Calculated properties

r2SCAN+rVV10 gives a Pca2_1 Hf0.5Zr0.5O2 (111) slab in vacuum (5 cation layers) (polar axis [001], Hf planes alternating with Zr planes, O → 2 F substitution at a coverage of 4 per 45 Å² on each surface) (remark: not checked against measurements; includes the effect of the field from its faces' net charge) an excess normal force per unit width per face along the 7.14 Å cell edge (positive in tension) of -0.28 N/m, an excess stress per surface transverse to the 7.14 Å cell edge (positive values tensile) of 0.30 N/m and an absolute excess shear stress per surface along the 7.14 Å lattice vector of 0.24 N/m.